Calculated properties

tetragonal Pb2ZrTiO6 (lead zirconium titanium oxide) (space group No. 99), (001) plane strained biaxially by +2.4%, remaining dimensions unchanged; SevenNet-l3i5 (machine-learned potential); strain energy 13.34 meV atom⁻¹; ⟨σ_∥⟩ (tension positive) 5.856 GPa
In2GaAlN4 (space group Cm), +2% biaxial strain in the (001) plane, other dimensions held; GFN1-xTB (tight binding); strain energy 6.968 meV atom⁻¹; ⟨σ_∥⟩ (tension positive) 3.613 GPa
thortveitite-type Mg2As2O7 (space group C2/m), -1.6% uniaxial strain along [100]; CHGNet 0.3.0 (machine-learned potential); strain energy 0.905 meV atom⁻¹; σ_uniaxial (tensile > 0) -1.643 GPa
hexagonal ordered PdSe0.5Te0.5 (space group No. 187), (11-20) plane strained biaxially by +2%, remaining dimensions unchanged; PET-OMAD-S (machine-learned potential); strain energy 11.55 meV atom⁻¹; ⟨σ_∥⟩ (tension positive) 4.516 GPa